Simulation summary

Q: What does PBEsol give for a foreign W atom on the (111) crystal face of Rh (Fm-3m) (W adatom attached to the close-packed B-type step (triangular microfacet) of unreconstructed vicinal (332), terrace width 12.3 Å, one W per 8.0 Å of step)?
A: The magnetic moment of W is 0.0 μB.